ZnAg<sub>11</sub>Nb<sub>4</sub>S<sub>16</sub> (space group I-42m) by DFT (r2SCAN) => largest spin moment on one atom 0.286 μB
Sc<sub>5</sub>AsSe<sub>5</sub>(100) slab (space group C2/m), 11.4 Å film by DFT (r2SCAN) => surface energy 1.32 J/m2
MoPt4 (space group I4/m) by DFT (PBEsol) => elastic constant C33 433.0 GPa, elastic constant C44 162.3 GPa, Poisson's ratio (Hill average) 0.313, longitudinal speed of sound in a polycrystal 4.903 km/s, transverse speed of sound in a polycrystal 2.558 km/s, elastic Debye temperature 345.9 K
Ca<sub>2</sub>Ir<sub>5</sub>B<sub>4</sub> (space group Fmmm), V<sub>Ir</sub><sup>0</sup> (site 1 of 3), 44-atom cell, from the pure elements by DFT (r2SCAN) => defect formation energy 3.06 eV
Ag2ZnAlTe4 (space group C2) by DFT (r2SCAN) => density of states within about 0.4 eV of the Fermi level 0.516 states/eV per atom
Ca3Pd2 (space group R-3), Hf substituting for Ca (14-fold site), 1 in 18 by DFT (r2SCAN) => lattice constant a 8.902 Å, lattice constant c 16.81 Å, mean distance from the doped site to its 14 nearest neighbours 3.189 Å, change in volume per atom -0.842 %
CaScCuS<sub>2</sub>Te (space group Cmcm), Te<sub>S</sub><sup>0</sup>, 36-atom cell by GAM => calculated gap between filled and empty levels 0.155 eV
InRhBr6 (space group C2) by TASK => mean electron mass 2.71 m_e
MgCd2Te3 (space group Cc), (010) surface, 20.6 Å film by DFT (PBEsol) => surface energy 0.32 J/m2
AgAuS<sub>2</sub>(010) slab (space group C2/m), 5.4 Å film by MVS => density of states within about 0.2 eV of the Fermi level 0.803 states/eV per atom
LaAg<sub>3</sub>Zn<sub>2</sub>(10-10) slab (space group P6<sub>3</sub>/mmc), 11.8 Å film by hybrid DFT (HSE06) => calculated band gap 0.00 eV
WNiAl<sub>2</sub> (space group Fm-3m), Mn<sub>Ni</sub>, 25% Mn by DFT (PBEsol) => lattice constant a 6.025 Å, mean distance from the doped site to its 8 nearest neighbours 2.643 Å, change in volume per atom 0.981 %
TiCu2 (space group Cmcm), (010) surface, 4.5 Å film by hybrid DFT (HSE06) (remark: doubtful: it includes the strain energy of another functional's geometry) => surface energy 1.77 J/m2
Hf<sub>2</sub>ZrNbN<sub>4</sub>(11-20) slab (space group P-6m2), 4.6 Å film by HISS (remark: doubtful: it includes the strain energy of another functional's geometry) => surface energy 2.60 J/m2
La3CuGeS7 (space group P63), Ag substituting for Cu, 1 in 4 by DFT (r2SCAN) => lattice constant a 10.40 Å, lattice constant c 5.903 Å, mean distance from the doped site to its 3 nearest neighbours 2.445 Å, change in volume per atom 0.462 %
MgB<sub>4</sub>(001) slab (space group Pnma), 14.8 Å film by DFT (r2SCAN) => work function 3.62 eV